Sc3ZnN (space group Cmcm) was studied in MACE-MPA-0 (machine-learned potential), where its arithmetic mean of the Voigt and Reuss shear moduli equals 52.44 GPa, its Young's modulus (Voigt–Reuss–Hill average) equals 130.4 GPa, its Poisson's ratio (Voigt–Reuss–Hill average) equals 0.243, its aggregate compressional wave velocity VP equals 6.113 km s⁻¹, its transverse elastic wave velocity in the polycrystal equals 3.561 km s⁻¹ and its Debye temperature from elastic constants equals 455.6 K.
Li3AgY4Se8 (space group P-3m1) was studied in r2SCAN meta-GGA, where its arithmetic mean of the Voigt and Reuss shear moduli equals 23.79 GPa, its Young's modulus (Voigt–Reuss–Hill average) equals 61.02 GPa, its elastic tensor component C11 equals 102.1 GPa, its elastic tensor component C12 equals 33.06 GPa and its elastic tensor component C13 equals 17.33 GPa.
Mg4STe3 (space group P3m1) was studied in PET-OMat-S (machine-learned potential), where its arithmetic mean of the Voigt and Reuss shear moduli equals 12.05 GPa, its Young's modulus (Voigt–Reuss–Hill average) equals 32.59 GPa, its elastic tensor component C11 equals 54.12 GPa, its elastic tensor component C12 equals 30.20 GPa, its elastic tensor component C13 equals 26.20 GPa and its elastic tensor component C33 equals 58.98 GPa.
Within MACE-MPA-0 (machine-learned potential), Ta₅Os (space group #65) is found to have an arithmetic mean of the Voigt and Reuss shear moduli of 82.76 GPa, a Young's modulus (Voigt–Reuss–Hill average) of 224.9 GPa, a Poisson's ratio (Voigt–Reuss–Hill average) of 0.359, an aggregate compressional wave velocity VP of 4.642 km s⁻¹, a transverse elastic wave velocity in the polycrystal of 2.178 km s⁻¹ and a Debye temperature from elastic constants of 281.8 K.